In2PtBa (#63) / r2SCAN meta-GGA / shear modulus: 25 GPa / elastic modulus: 64 GPa
Li2TlBiMgSe4 (R3m) / r2SCAN meta-GGA / shear modulus: 11 GPa / elastic modulus: 29 GPa
TiW3 (Fm-3m) / r2SCAN meta-GGA / shear modulus: 89 GPa / elastic modulus: 239 GPa
Y3IrO6 (R-3) / r2SCAN+rVV10 / shear modulus: 57 GPa / elastic modulus: 152 GPa
KHfZr2O2N2 (R3m) / r2SCAN meta-GGA / shear modulus: 93 GPa / elastic modulus: 234 GPa
Zn27Li4TeO32 (#81) / r2SCAN meta-GGA / shear modulus: 36 GPa / elastic modulus: 99 GPa
Tl2VO8As (#82) / r2SCAN+rVV10 / shear modulus: 37 GPa / elastic modulus: 101 GPa
SrThPt4 (F-43m) / r2SCAN meta-GGA / shear modulus: 65 GPa / elastic modulus: 171 GPa
Fe3Co4Al (R-3m) / r2SCAN meta-GGA / shear modulus: 122 GPa / elastic modulus: 307 GPa
RhAc (#194) / DFT (PBEsol) / shear modulus: 31 GPa / elastic modulus: 82 GPa
MgCuLiSiO4 (#7) / r2SCAN meta-GGA / shear modulus: 40 GPa / elastic modulus: 108 GPa
SnAuPt4CoCa (#123) / r2SCAN meta-GGA / shear modulus: 42 GPa / elastic modulus: 115 GPa
ZnTi2Sb3 (#42) / r2SCAN meta-GGA / shear modulus: 26 GPa / elastic modulus: 70 GPa
Ca3NaSiS3 (#50) / r2SCAN meta-GGA / shear modulus: 32 GPa / elastic modulus: 78 GPa
MnF2 (#141) / r2SCAN+U / shear modulus: 13 GPa / elastic modulus: 37 GPa [experiment: MnF2 (rutile, P42/mnm): shear modulus = 29.99 GPa (293 K, Hill average of single-crystal constants, pulse ultrasonic)]
Sr7Mn6O20 (#38) / r2SCAN meta-GGA / shear modulus: 42 GPa / elastic modulus: 108 GPa